Computed values

[DFT-LDA] CrNbS₄ (#187), cobalt replacing chromium, 1 in every 4 substituted (remark: doubtful): cell spin magnetic moment = 0.001 μ_B
[GGA-PBEsol] chalcopyrite MgSiP₂ (#122), neutral phosphorus vacancy, supercell of 32 atoms: cell spin magnetic moment = 0.924 μ_B, maximum local spin moment = 0.088 μ_B
[RPBE] ordered Mg₀.₂₅Zn₀.₇₅S (#25), phosphorus replacing sulfur (next to 2 Mg and 2 Zn), +3% equibiaxial strain parallel to (001), P doping level 25% (remark: doubtful): cell spin magnetic moment = 0.336 μ_B, maximum local spin moment = 0.218 μ_B
[GGA-PBE] Mn₄Al₁₁ (#2), chromium replacing manganese (site 1 of 2), 1 in every 8 substituted: cell spin magnetic moment = 3.003 μ_B, maximum local spin moment = 1.149 μ_B
[RPBE] ordered Ga₀.₂Al₀.₈As (#8), lead replacing aluminum (site 4 of 4), 1 in every 20 substituted (remark: doubtful: the moment doesn't fit the electron count, so bands are partly filled on this k-mesh): cell spin magnetic moment = 0.739 μ_B, maximum local spin moment = 0.079 μ_B
[PBE+D3(BJ)] InGa₂AlAs₄ (#156), neutral arsenic vacancy (next to 3 Ga and 1 In), supercell of 32 atoms (remark: doubtful): cell spin magnetic moment = 0.294 μ_B, maximum local spin moment = 0.040 μ_B
[r2SCAN+D3(BJ)] Sn3GeO8 (Immm), N substituting for O (site 3 of 3), 1 in 16 (remark: doubtful): cell spin magnetic moment = 1 μ_B
[r²SCAN] Ga5AlN6 (Cm), neutral Ga vacancy (site 4 of 5), 24-atom cell: cell spin magnetic moment = 3 μ_B, maximum local spin moment = 0.548 μ_B
[GGA-PBE] Na2LiRh3O6 (C2/m), neutral Rh-on-Na antisite, 36-atom cell: cell spin magnetic moment = 2 μ_B, maximum local spin moment = 1.254 μ_B
[r²SCAN] K₂TaSbO₆ (#123), nitrogen replacing oxygen (next to 2 Ta), 16.7% N doping: cell spin magnetic moment = 1 μ_B, maximum local spin moment = 0.653 μ_B
[GGA-PBEsol] RbPb₂PBr₂ (#187), sulfur replacing phosphorus, 1 in every 4 substituted (remark: doubtful): cell spin magnetic moment = 0.000 μ_B, maximum local spin moment = 0.000 μ_B
[r²SCAN] WSSe, nitrogen replacing sulfur in a sheet, 1 in every 12 substituted: cell spin magnetic moment = 1 μ_B, maximum local spin moment = 0.235 μ_B